Simulation summary

Ge-site Sn (Sn_Ge) in titanium cobalt germanide (Ti4Co7Ge6) [Im-3m, #229] (1 in 12) was studied in HSE06, where its density of states within about 0.4 eV of the Fermi energy equals 0.583 states/eV per atom.

Within AM05, B-site Ga (Ga_B) (next to 1 C) in B6C [R-3m, #166] (1 in 48) is found to have a density of states within about 0.4 eV of the Fermi energy of 0.148 states/eV per atom.

A neutral La-on-In antisite in La3Rh2CuIn3 [P31m] (27-atom cell) was studied in N12, where its density of states within about 0.4 eV of the Fermi energy equals 0.670 states/eV per atom.

A neutral N vacancy (next to 1 Mo, 2 Ti and 3 Zr) in Zr3TiMo2N6 [P-1] (36-atom cell) was studied in MS-B86bl, where its density of states within about 0.4 eV of the Fermi energy equals 0.415 states/eV per atom.